gas-phase formation of SiCl3NHC(CH3)3 and H2 from SiHCl3 and (CH3)3CNH2 by protonolysis; ωB97M-V//ωB97X-D3(BJ) (remark: this method missed its lab check on activation energies); 298 K activation enthalpy for the singlet channel measured from the separated-reactant asymptote 139.4 kJ mol⁻¹
amorphous InGaZnO4 (cooled at 270 K/ps), O atom (neighbours Zn at 1.98 Å (which has 4 O), In at 2.04 Å (5 O), Zn at 2.10 Å (4 O), Zn at 2.11 Å (4 O); 2.33 Å from the defect) at interstitial H (charge 0; as H on metal; nearest metals Zn at 1.7 Å, Ga at 2.4 Å, Zn at 2.5 Å, Ga at 2.8 Å and In at 3.0 Å); r²SCAN (remark: a learned potential made the glass; the structure isn't a minimum in HSE06; this form is never the stable one in HSE06); spin-up minus spin-down s-electron count in the atomic PAW sphere 0.006 electrons; p spin population ρp inside the atom's PAW sphere 0.119 electrons
amorphous-phase Ga2O3, O atom (bonded to 3 Ga; 2.48 Å from the defect) at interstitial H (charge -1; as H on metal; nearest metals Ga at 1.6 Å, Ga at 1.7 Å, Ga at 2.5 Å, Ga at 2.6 Å and Ga at 3.2 Å); r²SCAN (remark: not checked against measurements; a learned potential made the glass; usually not the lowest form at this charge; without the cell's charged background, about 0.2 eV higher per unit of positive charge; with the core hole its sign may differ); O 1s XPS binding energy shift (initial-state approximation) referenced to the mean of all O sites in the defect-free film -0.12 eV; initial-state O 1s core-level binding energy shift relative to the same atom in the defect-free structure -0.13 eV
Cu self-diffusion along the Σ13 (510)[001] symmetric tilt grain boundary in fcc Cu; RPBE (remark: the same calculation in r2SCAN missed its lab check); E_f(V_Cu) 0.24 eV; Cu self-interstitial formation energy 0.19 eV
the reactant complex of the gas-phase silylation ScBr3 + SiH2Cl2 → Sc(SiHCl2)Br2 + HBr, singlet; r2SCAN-D4//ωB97X-D3(BJ) (remark: not checked against measurements); relative enthalpy at 298 K (vs. separated reactants) -65.8 kJ mol⁻¹
amorphous In-Zn oxide (In:Zn = 1:3), In atom (bonded to 6 O; 3.72 Å from the defect) at an O vacancy holding one H (charge +1; as H on metal; the missing O was bonded to 4 Zn; nearest metals Zn at 1.7 Å, Zn at 2.0 Å, Zn at 2.4 Å, Zn at 2.6 Å and Zn at 3.4 Å); r²SCAN (remark: not checked against measurements; a learned potential made the glass; includes a lasting rearrangement of the glass; without the cell's charged background, about 0.2 eV higher per unit of positive charge; with the core hole its sign may differ); In 1s XPS binding energy shift (initial-state approximation) referenced to the mean of all In sites in the defect-free film -0.04 eV; initial-state In 1s core-level binding energy shift relative to the same atom in the defect-free structure 0.16 eV
the gas-phase dissociation Fe(CO)3(SMe2)⁻ → Fe(CO)3⁻ + Me2S; ωB97M-V//ωB97X-D3(BJ) (remark: not checked against measurements; a ground state's spin is unsure); energy of dissociation at 0 K 0.86 eV
C2H2* → 2 CH* on Al/Co-terminated CoAl(110); optB88-vdW//rev-vdW-DF2 (remark: not checked against measurements); ΔE_rxn (species adsorbed separately) 0.34 eV